Simulation summary

Task: estimate the r²SCAN result for trigonal silver thallium gallium fluoride (AgTl2GaF6) (space group P-3m1).
Answer: lowest optical phonon frequency at Γ (imaginary shown as negative) 35.89 cm^-1, average high-frequency dielectric constant 2.776, long-wavelength refractive index n_∞ averaged over polarisation directions 1.666 and n_e − n_o -0.031

Task: estimate the SevenNet-l3i5 (machine-learned potential) result for tetragonal intermetallic NiAl5 (space group I4/mcm).
Answer: volume 15.7 Å^3/atom

Task: estimate the r²SCAN result for RbIrS2 (space group R3m) (on the lattice of CsIrS2).
Answer: nearest-neighbor distance averaged over all atoms 2.664 angstrom and ⟨d_NN⟩ (Rb site, 16-fold coordination) 3.703 angstrom

Q: What does r²SCAN give for tetragonal Al3CuSb2Te2 (space group P-4m2)?
A: The mass per unit volume is 4.694 g cm⁻³, the nearest-neighbor distance averaged over all atoms is 2.630 angstrom, the lattice constant a is 4.318 angstrom, the c lattice constant is 12.20 angstrom and the ⟨d_NN⟩ (Al site, 4-fold coordination) is 2.664 angstrom.

Task: estimate the RPA@r²SCAN result for rhombohedral InCuGe2O6 (space group R3).
Answer: formation energy per atom -1.48 eV per atom

Task: estimate the HSE result for tetragonal intermetallic SrMgLaIn (space group P4mm).
Answer: C13 27.12 GPa, C33 39.52 GPa, C44 28.46 GPa, Poisson's ratio (Voigt–Reuss–Hill average) 0.265, longitudinal sound speed in the polycrystalline material 3.482 km/s and transverse sound velocity v_t of the polycrystalline aggregate 1.970 km/s

Q: What does TASK give for hexagonal strontium nickel copper antimonide (Sr2NiCuSb2) (space group P-6m2) (-1.2% biaxial strain parallel to (0001))?
A: The electronic DOS in a window of about ±0.2 eV centered on the Fermi energy is 0.441 states/eV per atom.

Q: What does HSE give for trigonal Ga4NP2Sb (space group P3m1) (uniaxial [1-100] strain of -2%)?
A: The calculated energy band gap is 0.00 eV.

Q: What does GGA-PBEsol give for tetragonal KLiSO4 (space group I-4)?
A: The calculated energy band gap is 5.47 eV.

Q: What does rigid-ion Morse (force field) give for NiAs-type barium oxide (space group P63/mmc) (uniaxial [1-100] strain of -2.4%)?
A: The volume is 20.7 Å^3/atom.

Task: estimate the rMS-RPBEl result for trigonal La2Cs2SSe3 (space group P3m1).
Answer: CBM effective mass 0.70 mₑ

Task: estimate the r²SCAN+D3(BJ) result for monoclinic NbTa2Se6H3 (space group Cm).
Answer: directional harmonic mean hole mass ⟨1/m_h*⟩⁻¹ 0.963 mₑ, maximum zone-centre vibrational frequency of the computational cell 1295 cm^-1 and ΔE_mix vs. R3m TaSe2H and R3m NbSe2H -0.721 meV per atom

Q: What does GW (G0W0 from HSE06) give for monoclinic Cd4SSe3 (space group Pm)?
A: The calculated lowest direct bandgap is 1.758 eV.

Task: estimate the r²SCAN result for Sc2RuIn (space group P4/mmm) (at 1 GPa) (remark: doubtful; without LO-TO splitting).
Answer: ω_max(Γ) 298 cm^-1

Task: estimate the PET-MAD-S 1.6 (machine-learned potential) result for ZrTiMoLi (space group F-43m).
Answer: VRH shear modulus G 33.66 GPa, Hill-averaged Young's modulus 91.59 GPa, C11 161.3 GPa, C12 83.68 GPa, C44 30.59 GPa and Poisson's ratio (Voigt–Reuss–Hill average) 0.361

Q: What does MEAM (force field) give for L12 Ni3Mn (+0.8% biaxial strain parallel to (001)) (remark: without LO-TO splitting)?
A: The ω_max(Γ) is 318 cm^-1.

Task: estimate the GGA-PBEsol result for Hf3TiBi2P2 (space group P3m1).
Answer: volume 20.1 Å^3/atom

Task: estimate the r²SCAN result for cubic intermetallic TiTaNbAl (space group F-43m).
Answer: volume 17.1 Å^3/atom

Task: estimate the r²SCAN result for orthorhombic Ca3SeC3 (space group Cmmm).
Answer: directional harmonic mean hole mass ⟨1/m_h*⟩⁻¹ 0.889 mₑ

Task: estimate the GGA-PBEsol result for cubic intermetallic Hf3Zn (space group Pm-3m).
Answer: VRH shear modulus G 57.51 GPa, Hill-averaged Young's modulus 147.5 GPa, C11 172.2 GPa, C12 83.08 GPa, C44 68.21 GPa and Poisson's ratio (Voigt–Reuss–Hill average) 0.282

Q: What does MACE-MPA-0 (machine-learned potential) give for orthorhombic IrCoTa2Zr2Si4 (space group C222) (remark: without LO-TO splitting)?
A: The ω_max(Γ) is 492 cm^-1.

Task: estimate the LAK result for Ga3BN2P2 (space group P-4m2) (on the lattice of Al3BN2P2).
Answer: calculated energy band gap 1.01 eV

Q: What does MACE-MPA-0+D3(BJ) (machine-learned potential) give for Te2P2Se (space group R-3m)?
A: The volume is 23.2 Å^3/atom.

Task: estimate the r²SCAN+SOC result for cubic intermetallic PtAg3 (space group Pm-3m).
Answer: volume 16.6 Å^3/atom